BeCdHgSe₃ (space group P3m1, trigonal), +1% isotropic strain within the (0001) plane
functional: HSE06
lattice parameter a: 4.151 Å
c: 10.20 Å
mass per unit volume: 6.100 g/cm³
mean nearest-neighbour distance: 2.449 Å
minimum first-shell distance around Se: 2.182 Å
longest Se–neighbour distance in the first coordination sphere: 2.639 Å